According to rVV10+U, CsRbNi<sub>2</sub>Cl<sub>6</sub> in P-6m2 (remark: doubtful: it includes the strain energy of another functional's geometry) has an energy of mixing from CsNiCl3 and RbNiCl3 in the P63/mmc structure of 2.410 meV/atom.